rev-vdW-DF2 with HSE06 band edges run on zinc-blende InP [F-43m], Au on In's site, with the pure elements as reservoirs (remark: not checked against measurements) finished: formation energy with Fermi level in mid gap = 1.81 eV, most stable charge with Fermi level in mid gap = -1 e
hybrid DFT (HSE06) run on wurtzite GaN [P63mc], P on Ga's site, with the pure elements as reservoirs (remark: not checked against measurements) finished: formation energy with Fermi level in mid gap = 0.14 eV, most stable charge with Fermi level in mid gap = 2 e, formation energy with Fermi level at valence band top (charge +2) = -3.08 eV
hybrid DFT (HSE06) run on YAG (Al₅Y₃O₁₂), copper in an interstitial position, with the pure elements as reservoirs (remark: a lower state may be missing; not checked against measurements) finished: formation energy with Fermi level in mid gap = 3.70 eV, most stable charge with Fermi level in mid gap = 1 e, formation energy with Fermi level at valence band top (charge +3) = -1.75 eV, formation energy with Fermi level at valence band top (charge +2) = -1.54 eV, formation energy with Fermi level at valence band top (charge +1) = 0.55 eV
rev-vdW-DF2 with HSE06 band edges run on m-HfO₂, arsenic on the hafnium site, with the pure elements as reservoirs (remark: not checked against measurements) finished: formation energy with Fermi level in mid gap = 7.64 eV, most stable charge with Fermi level in mid gap = -1 e
r²SCAN with HSE06 band edges run on CuAu-ordered GaAlAs2 [P-4m2], Na on Ga's site, an ordered alloy, with the pure elements as reservoirs (remark: not checked against measurements) finished: formation energy with Fermi level in mid gap = 1.89 eV, most stable charge with Fermi level in mid gap = -2 e
r²SCAN with HSE06 band edges run on zinc-blende GeSi [F-43m], Be on Ge's site, with the pure elements as reservoirs (remark: not checked against measurements) finished: formation energy with Fermi level in mid gap = 1.40 eV, most stable charge with Fermi level in mid gap = -2 e
hybrid DFT (HSE06) run on cubic TiSrO₃ [Pm-3m], tungsten on the strontium site, with the pure elements as reservoirs (remark: a hybrid suits this metal reservoir poorly; not checked against measurements) finished: formation energy with Fermi level in mid gap = 1.51 eV, most stable charge with Fermi level in mid gap = 4 e, formation energy with Fermi level at valence band top (charge +4) = -5.15 eV, formation energy with Fermi level at valence band top (charge +2) = 0.51 eV
hybrid DFT (HSE06) run on B-Ta₂O₅, palladium in an interstitial position, with the pure elements as reservoirs (remark: a lower state may be missing; a hybrid suits this metal reservoir poorly; not checked against measurements) finished: formation energy with Fermi level in mid gap = 1.73 eV, most stable charge with Fermi level in mid gap = 2 e, formation energy with Fermi level at valence band top (charge +4) = -6.90 eV, formation energy with Fermi level at valence band top (charge +3) = -5.09 eV, formation energy with Fermi level at valence band top (charge +2) = -3.03 eV, formation energy with Fermi level at valence band top (charge +1) = -0.38 eV
rev-vdW-DF2 with HSE06 band edges run on monoclinic ZrO₂, chromium in an interstitial position, with the pure elements as reservoirs (remark: a lower state may be missing; not checked against measurements) finished: formation energy with Fermi level in mid gap = 1.28 eV, most stable charge with Fermi level in mid gap = 2 e
r²SCAN+rVV10 with HSE06 band edges run on As₂Se₃ [C2/m], nitrogen in an interstitial position, with the pure elements as reservoirs (remark: a lower state may be missing; not checked against measurements) finished: formation energy with Fermi level in mid gap = 1.82 eV, most stable charge with Fermi level in mid gap = -1 e
hybrid DFT (HSE06) run on sinoite (Si₂ON₂), indium on the silicon site, with the pure elements as reservoirs (remark: a lower state may be missing; not checked against measurements) finished: formation energy with Fermi level in mid gap = 4.52 eV, most stable charge with Fermi level in mid gap = -1 e, formation energy with Fermi level at valence band top (charge +1) = 6.81 eV, formation energy with Fermi level at valence band top (charge 0) = 7.00 eV, formation energy with Fermi level at valence band top (charge -1) = 7.82 eV, formation energy with Fermi level at valence band top (charge -3) = 19.29 eV
rev-vdW-DF2 with HSE06 band edges run on wurtzite CdS [P63mc], Y on Cd's site, with the pure elements as reservoirs (remark: not checked against measurements) finished: formation energy with Fermi level in mid gap = -3.18 eV, most stable charge with Fermi level in mid gap = 1 e
r²SCAN with HSE06 band edges run on B-Nb₂O₅, ruthenium in an interstitial position, with the pure elements as reservoirs (remark: a lower state may be missing; not checked against measurements) finished: formation energy with Fermi level in mid gap = -0.92 eV, most stable charge with Fermi level in mid gap = 3 e
rev-vdW-DF2 with HSE06 band edges run on bixbyite In₂O₃, vanadium on the indium site, on the 24d site with 6 O neighbours at a mean 2.19 Å, with the pure elements as reservoirs (remark: not checked against measurements) finished: formation energy with Fermi level in mid gap = -3.98 eV, most stable charge with Fermi level in mid gap = 2 e
r²SCAN+rVV10 with HSE06 band edges run on cristobalite-like GeSe₂ [I-42d], chromium on the germanium site, with the pure elements as reservoirs (remark: not checked against measurements) finished: formation energy with Fermi level in mid gap = 0.08 eV, most stable charge with Fermi level in mid gap = 0.00 e
rev-vdW-DF2 with HSE06 band edges run on wurtzite InN [P63mc], Si on In's site, with the pure elements as reservoirs (remark: an unsure finite-size correction; not checked against measurements) finished: formation energy with Fermi level in mid gap = -3.61 eV, most stable charge with Fermi level in mid gap = 1 e
rev-vdW-DF2 with HSE06 band edges run on γ-InSe, phosphorus on the selenium site, on the 3a site with 3 In neighbours at a mean 2.65 Å, with the pure elements as reservoirs (remark: not checked against measurements) finished: formation energy with Fermi level in mid gap = 1.36 eV, most stable charge with Fermi level in mid gap = -1 e
hybrid DFT (HSE06) run on AlAs, hydrogen in an interstitial position, with the pure elements as reservoirs (remark: not checked against measurements) finished: formation energy with Fermi level in mid gap = 1.43 eV, most stable charge with Fermi level in mid gap = -1 e, formation energy with Fermi level at valence band top (charge +1) = 0.42 eV, formation energy with Fermi level at valence band top (charge -1) = 2.48 eV
rev-vdW-DF2 with HSE06 band edges run on InAl7N8 [Cm], interstitial B, an ordered alloy, with the pure elements as reservoirs (remark: a lower state may be missing; an unsure finite-size correction; not checked against measurements) finished: formation energy with Fermi level in mid gap = 3.17 eV, most stable charge with Fermi level in mid gap = 3 e
hybrid DFT (HSE06) run on Ge, nitrogen in an interstitial position, with the pure elements as reservoirs (remark: an unsure finite-size correction; a lower state may be missing; not checked against measurements) finished: formation energy with Fermi level in mid gap = 2.98 eV, most stable charge with Fermi level in mid gap = -1 e, formation energy with Fermi level at valence band top (charge -1) = 3.36 eV
r²SCAN with HSE06 band edges run on ZrHfO₄ [P2₁], carbon on the hafnium site, an ordered alloy, with the pure elements as reservoirs (remark: not checked against measurements) finished: formation energy with Fermi level in mid gap = 9.35 eV, most stable charge with Fermi level in mid gap = 0.00 e
r²SCAN with HSE06 band edges run on C [Fd-3m], lithium in an interstitial position, with the pure elements as reservoirs (remark: a lower state may be missing; not checked against measurements) finished: formation energy with Fermi level in mid gap = 6.50 eV, most stable charge with Fermi level in mid gap = 1 e
hybrid DFT (HSE06) run on rhombohedral MoS₂, selenium on the sulfur site, on the 3a site with 3 Mo neighbours at a mean 2.40 Å, with the pure elements as reservoirs (remark: not checked against measurements) finished: formation energy with Fermi level in mid gap = 0.31 eV, most stable charge with Fermi level in mid gap = 0.00 e, formation energy with Fermi level at valence band top (charge 0) = 0.31 eV
hybrid DFT (HSE06) run on h-BN [P6₃/mmc], tin on the boron site, with the pure elements as reservoirs (remark: not checked against measurements) finished: formation energy with Fermi level in mid gap = 7.92 eV, most stable charge with Fermi level in mid gap = 0.00 e, formation energy with Fermi level at valence band top (charge +1) = 5.47 eV, formation energy with Fermi level at valence band top (charge 0) = 7.92 eV, formation energy with Fermi level at valence band top (charge -1) = 10.73 eV